DFT results

Formula	Space group	System	Method	Remark	Result
hafnium oxide (HfO2)	#29	O-site C, on O bonded to 4 Hf at 2.18 Å on average, magnetization 0 μB per cell at charge +2 and 1 μB per cell at charge +1, not the lowest-energy form at charge +2	DD-r2SCAN	a lower electronic state was found; such values missed their lab check	E_em for electron capture at q = +2 (vertical, if radiative) 2.41 eV; vertical excitation energy from the defect level to the CBM, initial charge state +1 5.32 eV; E_em for hole capture at q = +1 (vertical, if radiative) 1.55 eV; vertical photoionisation energy for hole release from charge state +2 4.46 eV
baddeleyite (zirconia)	-	Zr-site Pt, total magnetic moment 2 μB for q = +2 and 1 μB for q = +1	HSE06	the same atoms are lower as another defect; such energies were too low in their lab check	E_em for electron capture at q = +2 (vertical, if radiative) 4.21 eV